First-principles data

DFT (r2SCAN) run on interstitial H in non-crystalline In-Ga oxide of metal ratio In:Ga = 1:2, E_F at CBM, ½H₂ as reference state, 180-atom structure no. 7 (remark: a learned potential made the glass; not checked against measurements) finished: E_form (q = +1, most stable site) = -1.00 eV, E_form at the most stable site (q = -1, hydride only for q = -1) = 0.66 eV, formation energy of a hydroxyl with two nearby trapped electrons at the most stable site in charge state -1 = 0.39 eV
hybrid DFT (HSE06) run on interstitial hydrogen in low-density amorphous InGaZnO₄ (5.24 g/cm³), E_F at CBM, ½H₂ as reference state, 168-atom structure no. 2 (remark: a learned potential made the glass; not checked against measurements; the trap may ionise in a larger cell) finished: formation energy of a hydroxyl with two nearby trapped electrons at the most stable site in charge state -1 = 0.07 eV
HISS run on interstitial H in amorphous In-Ga-Zn oxide (In:Ga:Zn = 2:1:3), 162-atom sample no. 7, Fermi level at the conduction band minimum, against ½H2 (remark: a learned potential made the glass; not checked against measurements; includes a lasting rearrangement of the glass) finished: formation energy of a hydroxyl with two nearby trapped electrons at the most stable site in charge state -1 = -0.89 eV
hybrid DFT (HSE06) run on interstitial H in amorphous In-Zn oxide (In:Zn = 5:1), 174-atom sample no. 7, Fermi level at the conduction band minimum, against ½H2 (remark: a learned potential made the glass; not checked against measurements) finished: E_form (q = +1, most stable site) = -1.60 eV, E_form at the most stable site (q = -1, hydride only for q = -1) = 0.98 eV
HSE06 (relaxed in HSE06) run on interstitial H in amorphous In-Ga-Zn oxide (In:Ga:Zn = 3:1:2), 168-atom sample no. 3, Fermi level at the conduction band minimum, against ½H2 (remark: a learned potential made the glass; not checked against measurements) finished: E_form (q = +1, most stable site) = -1.24 eV, E_form at the most stable site (q = -1, hydride only for q = -1) = 0.73 eV, formation energy of a hydroxyl with two nearby trapped electrons at the most stable site in charge state -1 = 0.10 eV
hybrid DFT (HSE06) run on a-In-Ga-Zn-O (In:Ga:Zn = 2:1:1) containing an H_i defect, E_F at CBM, ½H₂ as reference state, 171-atom structure no. 7 (remark: a learned potential made the glass; not checked against measurements) finished: E_form (q = +1, most stable site) = -1.18 eV, E_form at the most stable site (q = -1, hydride only for q = -1) = 0.63 eV
HISS run on interstitial hydrogen in amorphous In₂O₃, E_F at CBM, ½H₂ as reference state, 180-atom structure no. 7 (remark: a learned potential made the glass; not checked against measurements) finished: E_form at the most stable site (q = -1, hydride only for q = -1) = 0.79 eV
HSE06 (relaxed in HSE06) run on interstitial H in amorphous In-Zn oxide (In:Zn = 2:1), mean over samples, Fermi level at the conduction band minimum, against ½H2 (remark: a learned potential made the glass; not checked against measurements) finished: E_form (q = +1, most stable site) = -1.53 eV, E_form at the most stable site (q = -1, hydride only for q = -1) = 0.87 eV
DD-PBE0 run on a-In-Ga-Zn-O (In:Ga:Zn = 3:1:1) containing an H_i defect, E_F at CBM, ½H₂ as reference state, 168-atom structure no. 3 (remark: a learned potential made the glass; not checked against measurements) finished: E_form (q = +1, most stable site) = -1.02 eV, E_form at the most stable site (q = -1, hydride only for q = -1) = 0.85 eV
DFT (r2SCAN) run on interstitial H in non-crystalline In-Ga oxide of metal ratio In:Ga = 2:1, E_F at CBM, ½H₂ as reference state, 180-atom structure no. 7 (remark: a learned potential made the glass; not checked against measurements) finished: E_form (q = +1, most stable site) = -1.51 eV, E_form at the most stable site (q = -1, hydride only for q = -1) = 1.17 eV, formation energy of a hydroxyl with two nearby trapped electrons at the most stable site in charge state -1 = 0.73 eV
DFT (r2SCAN) run on V_O defect in amorphous In-Zn oxide, In/Zn = 1/2, E_F at CBM, ½O₂ as reference state, 156-atom structure no. 2 (remark: a learned potential made the glass; not checked against measurements; corrected for the glass's own relaxation) finished: E_form (q = +2, most stable site) = 1.31 eV, E_form (q = 0, most stable site) = 2.60 eV
HISS run on V_O defect in amorphous In-Zn oxide, In/Zn = 1/1, E_F at CBM, ½O₂ as reference state, 162-atom structure no. 7 (remark: a learned potential made the glass; not checked against measurements) finished: E_form (q = +2, most stable site) = 2.25 eV, E_form (q = 0, most stable site) = 2.62 eV
HISS run on interstitial H in non-crystalline Ga-Zn oxide of metal ratio Ga:Zn = 1:1, E_F at CBM, ½H₂ as reference state, 162-atom structure no. 7 (remark: a learned potential made the glass; not checked against measurements) finished: E_form (q = +1, most stable site) = -0.04 eV, E_form at the most stable site (q = -1, hydride only for q = -1) = -0.37 eV, formation energy of a hydroxyl with two nearby trapped electrons at the most stable site in charge state -1 = 0.07 eV
DD-PBE0 run on a-In-Ga-Zn-O (In:Ga:Zn = 4:2:3) containing an H_i defect, E_F at CBM, ½H₂ as reference state, 168-atom structure no. 6 (remark: a learned potential made the glass; not checked against measurements; includes a lasting rearrangement of the glass) finished: formation energy of a hydroxyl with two nearby trapped electrons at the most stable site in charge state -1 = -0.10 eV
DD-PBE0 run on a-In-Ga-Zn-O (In:Ga:Zn = 4:1:1) containing an H_i defect, E_F at CBM, ½H₂ as reference state, 174-atom structure no. 5 (remark: a learned potential made the glass; not checked against measurements; includes a lasting rearrangement of the glass) finished: formation energy of a hydroxyl with two nearby trapped electrons at the most stable site in charge state -1 = 0.12 eV
DD-PBE0 run on an O vacancy in amorphous In-Ga-Zn oxide (In:Ga:Zn = 2:1:2), mean over samples, Fermi level at the conduction band minimum, against ½O2 (remark: a learned potential made the glass; not checked against measurements) finished: E_form (q = +2, most stable site) = 2.46 eV, E_form (q = 0, most stable site) = 2.33 eV